First-principles data

rMS-RPBEl predicts that tetragonal Y2BiO2 (#139) has an electronic DOS in a window of about ±0.2 eV centered on the Fermi energy of 0.116 states/eV per atom.
LDA (VWN) predicts that tetragonal MgIrGa (#107) has an electronic DOS in a window of about ±0.2 eV centered on the Fermi energy of 0.404 states/eV per atom and a mean Fermi velocity ⟨v_F⟩ of 3.427 10⁵ m/s.
HSE06 predicts that tetragonal Fe2Ga (#140) has an electronic DOS in a window of about ±0.2 eV centered on the Fermi energy of 0.286 states/eV per atom, a spin polarization near the Fermi level of -11.40 % and a largest single-site spin moment (m_max) of 3.158 μB.
HSE06 gives trigonal W2MoGeC4 (#156) (+1% biaxial strain in the (11-20) plane) an electronic DOS in a window of about ±0.2 eV centered on the Fermi energy of 0.322 states/eV per atom, a strain energy per atom of 2.800 meV/atom and a mean in-plane normal stress in the tension-positive convention of 3.848 GPa.
r2SCAN gives rhombohedral MgCu2Zn2O5 (#160) an electronic DOS in a window of about ±0.2 eV centered on the Fermi energy of 0.604 states/eV per atom.
r2SCAN+SOC predicts that ZrMoTi2Si4 (Pm) has an electronic DOS in a window of about ±0.2 eV centered on the Fermi energy of 0.540 states/eV per atom.
HSE06 gives tetragonal Ag3BiTe4 (#121) an electronic DOS in a window of about ±0.2 eV centered on the Fermi energy of 0.210 states/eV per atom.
r2SCAN predicts that orthorhombic V5Al (#65) has an electronic DOS in a window of about ±0.2 eV centered on the Fermi energy of 0.884 states/eV per atom.
BEEF-vdW predicts that orthorhombic Ga3SbNAs3 (#38) has an electronic DOS in a window of about ±0.2 eV centered on the Fermi energy of 0.369 states/eV per atom.
SOGGA gives LaRh2Zn3 (P6/mmm) an electronic DOS in a window of about ±0.2 eV centered on the Fermi energy of 0.510 states/eV per atom.
HSE06 predicts that monoclinic MgRuGe2O6 (#12) (on the lattice of MgRuPb2O6) has an electronic DOS in a window of about ±0.2 eV centered on the Fermi energy of 0.142 states/eV per atom, a spin polarization near the Fermi level of -4.38 % and a largest single-site spin moment (m_max) of 1.054 μB.
SCAN+rVV10 predicts that monoclinic Mo3S5Se (#8) has an electronic DOS in a window of about ±0.2 eV centered on the Fermi energy of 0.410 states/eV per atom.
HSE12 gives orthorhombic TiAlSi (#63) (on the lattice of TiGaSi) an electronic DOS in a window of about ±0.2 eV centered on the Fermi energy of 0.280 states/eV per atom.
HSE06 predicts that tetragonal TaAg2Cu3 (#99) (at 4 GPa) has an electronic DOS in a window of about ±0.2 eV centered on the Fermi energy of 0.432 states/eV per atom.
LDA (VWN) gives 2H-vanadium diselenide an electronic DOS in a window of about ±0.2 eV centered on the Fermi energy of 0.674 states/eV per atom, a spin polarization near the Fermi level of -21.82 % and a largest single-site spin moment (m_max) of 0.624 μB.
AM05 predicts that rhombohedral LaNi2Ga (#166) has an electronic DOS in a window of about ±0.2 eV centered on the Fermi energy of 0.755 states/eV per atom and a mean Fermi velocity ⟨v_F⟩ of 3.783 10⁵ m/s.
PBEsol gives tetragonal ZrTi2PdO (#140) an electronic DOS in a window of about ±0.2 eV centered on the Fermi energy of 0.837 states/eV per atom, a VRH shear modulus G of 60.68 GPa, a VRH Young's modulus of 163.8 GPa, an elastic stiffness coefficient c11 of 277.2 GPa, an elastic stiffness coefficient c12 of 149.8 GPa and an elastic stiffness coefficient c13 of 124.3 GPa.
rev-vdW-DF2 gives Co3Ga2Ge (Cmmm) an electronic DOS in a window of about ±0.2 eV centered on the Fermi energy of 0.506 states/eV per atom, a spin polarization near the Fermi level of 35.60 % and a largest single-site spin moment (m_max) of 0.527 μB.
r2SCAN+SOC predicts that tetragonal CaMgAu2 (#123) (+1.2% shear strain between [100] and [001]) has an electronic DOS in a window of about ±0.2 eV centered on the Fermi energy of 0.357 states/eV per atom, a mean Fermi velocity ⟨v_F⟩ of 8.726 10⁵ m/s, a strain energy per atom of 0.289 meV/atom and a shear stress component of 0.378 GPa.
WC predicts that C40 vanadium disilicide (-2.4% uniaxial strain along [11-20]) has an electronic DOS in a window of about ±0.2 eV centered on the Fermi energy of 0.590 states/eV per atom.
PBEsol gives hexagonal V2Nb3N5 (#187) (on the lattice of Ta2Nb3N5) an electronic DOS in a window of about ±0.2 eV centered on the Fermi energy of 0.164 states/eV per atom.
PBEsol gives tetragonal ScNb2Zn (#123) an electronic DOS in a window of about ±0.2 eV centered on the Fermi energy of 1.078 states/eV per atom, a direction-averaged Drude plasma frequency of 4.734 eV, a free-carrier plasma energy in the ab plane of 5.122 eV, an intraband plasma energy for polarisation parallel to the c axis of 3.843 eV, a ρ_0λ averaged over transport directions of 8.727 10⁻¹⁶ Ω m² and a bulk resistivity × MFP, basal plane of 7.470 10⁻¹⁶ Ω m².
rev-vdW-DF2 gives α-NbPd3 an electronic DOS in a window of about ±0.2 eV centered on the Fermi energy of 0.494 states/eV per atom and a mean Fermi velocity ⟨v_F⟩ of 4.466 10⁵ m/s.
PBEsol gives tetragonal ScCuAl2 (#123) an electronic DOS in a window of about ±0.2 eV centered on the Fermi energy of 0.517 states/eV per atom, a mean Fermi velocity ⟨v_F⟩ of 5.541 10⁵ m/s, a VRH shear modulus G of 65.30 GPa, a VRH Young's modulus of 160.4 GPa, an elastic stiffness coefficient c11 of 165.4 GPa and an elastic stiffness coefficient c12 of 68.28 GPa.
r2SCAN gives tetragonal CuAgMnSnSe4 (#82) (on the lattice of CuAgHgSnSe4) an electronic DOS in a window of about ±0.2 eV centered on the Fermi energy of 0.044 states/eV per atom, a spin polarization near the Fermi level of 78.65 % and a largest single-site spin moment (m_max) of 4.480 μB.
PBEsol gives orthorhombic HfTaB4 (#71) an electronic DOS in a window of about ±0.2 eV centered on the Fermi energy of 0.218 states/eV per atom, a VRH shear modulus G of 237.8 GPa, a VRH Young's modulus of 560.3 GPa, a direction-averaged Drude plasma frequency of 7.143 eV, a ρ_0λ averaged over transport directions of 9.205 10⁻¹⁶ Ω m² and a Poisson's ratio ν_H in the Hill approximation of 0.178.
vdW-DF3-opt2 gives Ca2HfZrSbP3 (Pm) an electronic DOS in a window of about ±0.2 eV centered on the Fermi energy of 0.182 states/eV per atom.
LDA predicts that tetragonal V2Pt3Zn (#123) (+1.5% uniaxial strain along [001], other dimensions held) has an electronic DOS in a window of about ±0.2 eV centered on the Fermi energy of 0.589 states/eV per atom, a strain energy per atom of 3.481 meV/atom and a σ (uniaxial, tension positive) of 5.524 GPa.
PBEsol predicts that rhombohedral Ir3Cu (#166) has an electronic DOS in a window of about ±0.2 eV centered on the Fermi energy of 0.795 states/eV per atom and a mean Fermi velocity ⟨v_F⟩ of 5.568 10⁵ m/s.
PBEsol gives NiAu2CuSn2 (Immm) (+1.5% uniaxial strain along [001]) an electronic DOS in a window of about ±0.2 eV centered on the Fermi energy of 0.425 states/eV per atom, a strain energy per atom of 1.454 meV/atom and a σ (uniaxial, tension positive) of 1.837 GPa.
r2SCAN+rVV10 gives trigonal VTe2 (vanadium ditelluride) (#164) an electronic DOS in a window of about ±0.2 eV centered on the Fermi energy of 0.747 states/eV per atom, a mean Fermi velocity ⟨v_F⟩ of 2.427 10⁵ m/s, a spin polarization near the Fermi level of 73.87 % and a largest single-site spin moment (m_max) of 1.618 μB.
r2SCAN+D3(BJ) gives hexagonal ZrWS4 (#187) an electronic DOS in a window of about ±0.2 eV centered on the Fermi energy of 0.310 states/eV per atom.